Simulation summary

H2S adsorbed on amorphous SiO2 with 4.1 Si-CH3 per nm², coverage 0.69 per nm², intact
functional: RPA+rSE@PBEsol//r2SCAN+rVV10
remark: not checked against measurements; one small patch, and a learned potential made the glass
adsorbate binding energy Eb (more negative = stronger binding): -0.35 eV